[DSH] TePI (P3m1, no. 156): calculated band gap = 1.15 eV
[DFT-r2SCAN] Zr₃Ti₃Al₂Si (P6̄2m, no. 189): E_form = -0.52 eV atom⁻¹
[DFT-PBEsol] ZrNbMoN3 (P-3m1): density of states within about 0.4 eV of the Fermi energy = 0.402 states/eV per atom, modulus of rigidity (Hill average) = 160.5 GPa, Hill Young's modulus E_H = 411.9 GPa, c11 = 549.9 GPa, c12 = 208.3 GPa, c13 = 188.1 GPa
[DFT-r2SCAN] CuCNSe (R3m, no. 160): calculated band gap = 2.17 eV
[DFT-PBEsol] SrCd2TeO6 (R-3): modulus of rigidity (Hill average) = 56.74 GPa, Hill Young's modulus E_H = 146.4 GPa, c11 = 212.5 GPa, c12 = 92.38 GPa, c13 = 68.13 GPa
[MACE-MPA-0 (machine-learned potential)] Ti₃Ir₂CoAl₃ (P6̄2m, no. 189): E_form = -0.77 eV atom⁻¹
[DFT-PBEsol] CdHgS2 (P3m1) (remark: doubtful: the gap is so narrow that the bands may be crossed or inverted): calculated minimum direct band gap = 0.128 eV
[PET-OMAD-S (machine-learned potential)] Cd₂HgSeTe₂ (P3m1, no. 156): bulk modulus B_0 = 43 GPa
[r2SCAN+SOC] antiperovskite Sc₃InN, ε = -3.6% along [110], all other strain components zero: density of states within about 0.2 eV of the Fermi energy = 0.452 states/eV per atom, ΔE vs. the undeformed cell = 17.96 meV/atom, applied uniaxial stress (σ > 0 for tension) = -9.480 GPa
[DD-RSH-CAM] LaInSe₃ (P2₁/m, no. 11), fixed YInSe₃ cell: calculated minimum direct band gap = 2.833 eV
[DFT-r2SCAN] theta-MnN (I4/mmm, no. 139), ε = +3% along [110], all other strain components zero: net spin moment = 0.00 μB per atom
[PET-OMat-S (machine-learned potential)] Ti₃N (P6₃22, no. 182): bulk modulus B_0 = 153 GPa